| Formula | Symmetry | Case | Theory | Result |
|---|---|---|---|---|
| SnTeSe | C2/m | - | r2SCAN+rVV10 | calculated monolayer band gap 0.11 eV; calculated minimum vertical band gap of the free-standing layer 0.30 eV; calculated energy gap of an isolated layer including spin–orbit effects 0.16 eV |
| Ag2CuFeF7 | C2/c | (20-1) surface, ending in half a plane of F over F and F | r2SCAN+U | mean surface energy γ 0.45 J/m^2; bulk CBM minus lowest unoccupied surface-state energy 0.59 eV; mean surface stress (f_xx + f_yy)/2 (tension positive) 1.4 N/m |
| Cu2ZnSiTe2Se2 | Fmm2 | (010) surface, ending in half a plane of Cu2Te2 over ZnSiSe2 | DFT (r2SCAN) | E_surf 0.54 J/m^2 |
| SnRhRuHf | F-43m | neutral Sn monovacancy, Sn-rich | DFT (r2SCAN) | defect formation energy without geometry optimisation 2.42 eV |
| telluronevskite (Bi3TeSe2) | - | neutral Se monovacancy, site 2d at 1/3 2/3 0.06, Se-rich | r2SCAN+rVV10 | defect formation energy without geometry optimisation 1.99 eV |
| W5N6 | P63/mcm | neutral W monovacancy, site 4d at 1/3 2/3 0, W-rich | DFT (r2SCAN) | defect formation energy without geometry optimisation 1.52 eV |
| As2SeS2(100) surface | P21/c | terminated by S over As, from the bulk band edges | hybrid DFT (HSE06) | CBM depth below vacuum 4.10 eV |
| Au2SrO4 | I41/a | Co replacing Sr | r2SCAN with HSE06 band edges | 0–0 transition energy for electron capture starting from charge state +1 2.40 eV; relaxation energy for electron capture in charge state +1 0.23 eV; average phonon energy for electron capture in charge state +1 51 meV; S (Huang–Rhys, lower bound) for e⁻ capture at q = +1 4.5; classical barrier height E_b for radiationless electron capture at defect charge +1 5.03 eV; free-to-bound emission peak (radiative electron capture, initial q = +1) 2.17 eV |
| LaSrSbTe | R3m | Sr monovacancy | r2SCAN+rVV10 with HSE06 band edges | zero-phonon line for hole capture in charge state +1 0.73 eV; Franck–Condon shift for hole capture at charge +1 0.29 eV; mean phonon energy E_ph for capture of a hole by the +1 charge state 14 meV; lower bound on the HR factor for hole capture at charge +1 21.2; classical activation barrier to radiationless hole capture at a centre of charge +1 0.16 eV; PL band maximum ħω_max for radiative capture of a VBM hole in charge state +1 0.44 eV |
| TiZn2O4 | P4322 | - | DFT (r2SCAN) | first-neighbor distance r(Ti–O) 1.91 angstrom; first-neighbor distance r(Zn–O) 1.97 angstrom |
| ZnCdTe2 | P-4m2 | Li replacing Cd, in the growth that favours it most | r2SCAN+rVV10 with HSE06 band edges | formation energy (E_F = E_g/2) -0.02 eV |
| perovskite VMnO3(100) surface | Pnma | terminated by 2 O over MnO | DFT (r2SCAN) | on-site magnetic moment μ of the outermost Mn atoms 3.95 Bohr magnetons; on-site magnetic moment μ of the outermost V atoms 0.69 Bohr magnetons |